First-principles data

r2SCAN, with independent particles run on La₂InN (Cmcm), gap: HSE06 finished: thickness giving an optical density (OD) of 3 at a wavelength of 193 nm = 68 nm, film refractive index at 193 nm = 1.29, film k at 193 nm = 1.63
r2SCAN+rVV10 run on IrGeAs (Pmn2₁) finished: B0 = 173 GPa